DFT results

formula & space group & system & functional & remark & result \\
\hline
gas-phase oxygen transfer Pt(CH3)2(cod) + N2O → PtO(CH3)2(cod) + N2 & - & cod: 1,5-cyclooctadiene & ωB97X-D3(BJ) & - & activation entropy at 298 K and 1 bar (from separated reactants, singlet path) -127.7 J/(mol K); zero-point contribution to the activation enthalpy (from separated reactants, singlet path) -7.2 kJ/mol \\
sinoite (disilicon dinitride oxide) & - & Ar in an interstitial position & DD-RSH-CAM & this charge state isn't settled & distance from the Ar atom to its nearest neighbour, O (charge 0) 2.55 Å; distance from the Ar atom to its nearest neighbour, O (charge -2) 2.55 Å \\
gas-phase reaction Al(Me-amd)(C2H5)2 → Al(C2H5)2 + Me-amd & - & Me-amd: N,N'-dimethylacetamidinate & ωB97M(2)//PBE0-D3(BJ) & not checked against measurements & reaction enthalpy at 298 K 508.8 kJ/mol \\
a-InGaZnO4 (cooling rate 270 K/ps) & - & O atom (bonded to 2 In and 1 Zn at 1.87 to 2.21 Å), defect-free, melt-quenched sample 1 & DFT (r2SCAN) & such values missed their lab check; a learned potential made the glass & quadrupole coupling C_Q of ¹⁷O 6.18 MHz; field-gradient asymmetry η 0.07 \\
restructured amorphous SiO2 surface bearing free OH groups following uptake of 4.1 HCl per nm² & - & reaction HCl(g) → HCl(surface, split or whole), 1.45 nm² slab cell & rev-vdW-DF2//r²SCAN+rVV10 & not checked against measurements; a rebuilt layer, which a real surface needn't reach; its edge-sharing tetrahedra may be unusually reactive; one patch of a glass that a learned potential made & mean reaction energy (from zero up to this coverage) -0.80 eV; mean reaction energy (from 2.8 per nm² up to this coverage) -0.44 eV \\
rutile TiO2 codoped with 2 La_Ti and 2 Cl_O per 8 f.u. & - & most stable ordering identified (P1), optimized at zero stress, undistorted rutile axes labeled so that a ≤ b & DFT (LDA) & not checked against measurements; the rutile cell is probably only metastable; the rutile cell is partly reconstructed & lattice constant a 5.133 Å; lattice constant b 5.144 Å; lattice constant c 3.123 Å; volume per formula unit 39.82 Å³; largest deviation of a cell angle from 90° 14.3 degrees \\
self-standing TiO2(100) film of 6 cationic layers derived from the bulk brookite structure & - & indexed in a 9.2 × 5.4 × 5.1 Å basis, double-sided NH3 adsorption, 1 per side per 28 Å² cell & HSE06 on r²SCAN+rVV10 geometries & not checked against measurements & surface energy (mean of both faces, relative to the crystal and free NH3 at 0 K) 0.28 J/m²; energy change from the bare film (per NH3 taken up, negative if favorable) -1.217 eV \\
gaseous Ta(NtBu)(NH2)3 & - & name: triamido(tert-butylimido)tantalum & binary-encounter-Bethe (BEB) theory on Hartree-Fock orbitals with an ωB97M-V threshold & not checked against measurements; Hartree-Fock's electronic state may differ from DFT's & electron-impact ionization rate coefficient (Maxwellian electrons, kT = 2 eV) 8.6e-16 m³/s; electron-impact ionization rate coefficient (Maxwellian electrons, kT = 3 eV) 5.9e-15 m³/s; electron-impact ionization rate coefficient (Maxwellian electrons, kT = 5 eV) 3.5e-14 m³/s; electron-impact ionization rate coefficient (Maxwellian electrons, kT = 10 eV) 1.8e-13 m³/s \\
half-Heusler LiInSn & F-43m, No. 216 & after r2SCAN structural relaxation & PBEsol + Boltzmann transport with a constant relaxation time & the same calculation in r2SCAN missed its lab check on Hall coefficients for a constant mean free path & ordinary weak-field Hall coefficient at 295 K (negative if electron-like) -39.5 ×10⁻¹⁰ m³/C \\
the reaction CH2CH* → C2H2* + H* on Mo(111) & - & - & optB88-vdW//rev-vdW-DF2 & the same calculation in rev-vdW-DF2 missed its lab check & activation barrier from the adsorbed reactant 0.41 eV \\
gas-phase dissociative electron attachment e⁻ + AsH(tBu) → As(tBu)⁻ + H & - & - & B2GP-PLYP-D3(BJ)//ωB97X-D3(BJ) & not checked against measurements & thermochemical threshold energy at 0 K 1.99 eV \\
β-LiAl & Fd-3m & r2SCAN structure & HSE06 + Boltzmann transport with a constant mean free path & the same calculation in r2SCAN missed its lab check; the mean Hall coefficient's sign depends on the scattering that is assumed & ordinary weak-field Hall coefficient at 295 K (negative if electron-like) 1.20 ×10⁻¹⁰ m³/C \\